- Sn2AlTaO6 (space group R-3): PBEsol mean electron effective mass 0.53 electron masses
- InGaS3 (space group Cmc21), -1% uniaxial strain along [100]: r2SCAN+D3(BJ) energy relative to the unstrained cell 0.730 meV/atom, uniaxial stress, positive in tension -1.056 GPa
- Mo4WNb (space group Cmm2): SevenNet-l3i5 (machine-learned potential) shear modulus (Hill average) 49.53 GPa, Young's modulus (Hill average) 139.6 GPa, Poisson's ratio (Hill average) 0.409, longitudinal speed of sound in a polycrystal 5.344 km/s, transverse speed of sound in a polycrystal 2.100 km/s, elastic Debye temperature 279.6 K
- NiCo2Sc3 (space group P4/mmm): PBEsol net magnetic moment 0.11 μB per atom
- ordered Al0.8Ga0.2N (space group Immm), under biaxial strain of -1.2% in the (001) plane: r2SCAN lattice constant a 2.847 Å, lattice constant b 4.027 Å, lattice constant c 14.48 Å, density 4.955 g/cm³, mean distance to the nearest neighbour 2.008 Å, shortest distance from Ga to its first shell of neighbours 2.013 Å
- SbGa3Se4TeS (space group Cm): HSE06 volume 28.8 Å³ per atom
- Re3Si4 (space group I4/mmm), at 4 GPa: HISS+SOC calculated band gap 0.00 eV
- WYN3 (space group Pm): PBEsol (remark: without LO-TO splitting) highest zone-center phonon frequency 916 cm⁻¹
- HgCd2Mg2Se5 (space group Imm2): r2SCAN+rVV10 formation energy -0.91 eV per atom
- InMg2NaS4 (space group I-42m): PET-OMAD-S (machine-learned potential) shear modulus (Hill average) 13.18 GPa, Young's modulus (Hill average) 36.14 GPa, elastic constant C11 61.41 GPa, elastic constant C12 40.31 GPa, elastic constant C13 41.85 GPa, elastic constant C33 50.94 GPa
- SnSi2Ge3 (space group Imm2): r2SCAN mean electron effective mass 0.26 electron masses
- Cd2Sn2As2BiSb (space group C2): PET-MAD-S 1.6 (machine-learned potential) shear modulus (Hill average) 19.39 GPa, Young's modulus (Hill average) 50.83 GPa, highest zone-centre vibration of the computed cell 203.6 cm⁻¹, energy of mixing from CdSnAsSb and CdSnAsBi in the I212121 structure 1.477 meV/atom, Poisson's ratio (Hill average) 0.311, longitudinal speed of sound in a polycrystal 3.404 km/s
- SnCsH (space group Ama2), [010], [100] shear strain component = +0.75%: r2SCAN lowest optical phonon at the zone centre (negative if imaginary) 38.48 cm⁻¹
- InTa3 (space group P4/mmm): optB88-vdW elastic constant C13 117.3 GPa, elastic constant C33 192.7 GPa, elastic constant C44 92.34 GPa, Poisson's ratio (Hill average) 0.301, longitudinal speed of sound in a polycrystal 4.172 km/s, transverse speed of sound in a polycrystal 2.227 km/s
- chalcopyrite zinc silicon diphosphide (space group I-42d): PBEsol calculated smallest direct gap 1.161 eV [experiment: smallest direct gap 2.98 eV (chalcopyrite, A transition, pseudodirect material)]
- AgNi2W (space group P4/mmm): MACE-MPA-0 (machine-learned potential) lowest optical phonon at the zone centre (negative if imaginary) 81.16 cm⁻¹